Calculated properties

crystal, symmetry, case, functional, calculated smallest direct gap [eV]
ordered Mg₀.₂₅Cd₀.₂₅Zn₀.₅O, P3m1, +2% isotropic strain within the (112̄0) plane, r²SCAN0, 2.929